First-principles data

formula & symmetry & case & theory & ionization potential (IP) [eV] \\
\hline
monoclinic vanadyl molybdate (VMoO$_5$) & #8 & (010) surface, 3.7-Å-thick slab & HSE06 & 7.33 \\
orthorhombic Fr$_2$S$_2$Te(110) slab & #36 & 12.8-Å-thick slab & HSE06 & 4.02 \\
trigonal CaCl$_6$SbTl(11-20) slab & #149 & 10.5-Å-thick slab & r2SCAN & 6.91 \\
monoclinic As$_3$BrHg$_2$(100) slab & #15 & 8.0-Å-thick slab & r2SCAN & 5.43 \\